Simulation summary

- marcasite-type ruthenium diphosphide, valence-band holes: r2SCAN + SOC (remark: The undoped crystal's own electrons and holes change the coefficient by 10 μV/K or more up to 10¹⁸ per cm³ at 600 K and up to 10¹⁹ at 900 K, and the second set's often at heavier doping and lower temperature too. Those values hang on the gap, and on giving electrons and holes the same relaxation time. r2SCAN usually makes a gap too narrow. HSE06 gives these bands a gap of 1.05 eV) thermopower S with 1e+18 carriers/cm³ at 300 K 513 μV/K, thermopower S with 1e+19 carriers/cm³ at 300 K 318 μV/K, thermopower S with 1e+20 carriers/cm³ at 300 K 146 μV/K, thermopower S with 1e+21 carriers/cm³ at 300 K 66 μV/K
- La$_2$AuAs$_2$O (C2/m), n-type conduction: r2SCAN + SOC (remark: The undoped crystal's own electrons and holes change the coefficient by 10 μV/K or more up to 10¹⁹ per cm³ at 300 K, up to 10²⁰ at 600 K and up to 10²⁰ at 900 K, and the second set's often at heavier doping and lower temperature too. Those values hang on the gap, and on giving electrons and holes the same relaxation time. r2SCAN usually makes a gap too narrow. HSE06 gives these bands a gap of 0.27 eV) thermopower S with 1e+18 carriers/cm³ at 300 K -157 μV/K, thermopower S with 1e+19 carriers/cm³ at 300 K -268 μV/K, thermopower S with 1e+20 carriers/cm³ at 300 K -130 μV/K, thermopower S with 1e+21 carriers/cm³ at 300 K -36 μV/K
- cubic perovskite cesium tin bromide, valence-band holes: r2SCAN + SOC (remark: The undoped crystal's own electrons and holes change the coefficient by 10 μV/K or more up to 10¹⁸ per cm³ at 600 K and up to 10¹⁸ at 900 K, and the second set's often at heavier doping and lower temperature too. Those values hang on the gap, and on giving electrons and holes the same relaxation time. r2SCAN usually makes a gap too narrow. HSE06 gives these bands a gap of 0.34 eV) thermopower S with 1e+18 carriers/cm³ at 300 K 111 μV/K, thermopower S with 1e+19 carriers/cm³ at 300 K 44 μV/K
- rutile platinum dioxide, valence-band holes: r2SCAN + SOC (remark: The undoped crystal's own electrons and holes change the coefficient by 10 μV/K or more up to 10²¹ per cm³ at 300 K, up to 10²¹ at 600 K and up to 10²¹ at 900 K, and the second set's often at heavier doping and lower temperature too. Those values, of which some even have their sign reversed, hang on the overlap, and on giving electrons and holes the same relaxation time. r2SCAN can close a real gap. HSE06 gives these bands a gap of 0.74 eV) thermopower S with 1e+18 carriers/cm³ at 300 K -30 μV/K, thermopower S with 1e+19 carriers/cm³ at 300 K -30 μV/K, thermopower S with 1e+20 carriers/cm³ at 300 K -29 μV/K, thermopower S with 1e+21 carriers/cm³ at 300 K -5 μV/K
- GaAl3N4 (P-43m), electrons: HSE06 + SOC thermopower S with 1e+18 carriers/cm³ at 300 K -478 μV/K, thermopower S with 1e+19 carriers/cm³ at 300 K -282 μV/K, thermopower S with 1e+20 carriers/cm³ at 300 K -110 μV/K, thermopower S with 1e+21 carriers/cm³ at 300 K -28 μV/K
- Ga2Al4O9 (P-3c1), electrons: r2SCAN + SOC thermopower S with 1e+18 carriers/cm³ at 300 K -368 μV/K, thermopower S with 1e+19 carriers/cm³ at 300 K -180 μV/K, thermopower S with 1e+20 carriers/cm³ at 300 K -56 μV/K
- BiScSe$_3$ (P2$_1$/m), n-type conduction: HSE06 + SOC thermopower S with 1e+18 carriers/cm³ at 300 K -429 μV/K, thermopower S with 1e+19 carriers/cm³ at 300 K -236 μV/K, thermopower S with 1e+20 carriers/cm³ at 300 K -84 μV/K, thermopower S with 1e+21 carriers/cm³ at 300 K -20 μV/K
- silica (SiO$_2$) (Cmc2$_1$), n-type conduction: HSE06 + SOC thermopower S with 1e+18 carriers/cm³ at 300 K -424 μV/K, thermopower S with 1e+19 carriers/cm³ at 300 K -232 μV/K, thermopower S with 1e+20 carriers/cm³ at 300 K -81 μV/K